Bi3SbS6 in Cmc2_1 by r2SCAN+rVV10 (remark: has imaginary modes) => minimum phonon frequency (negative if imaginary) -41 cm⁻¹, ω_max 330 cm⁻¹, highest LO phonon frequency at Γ 328 cm⁻¹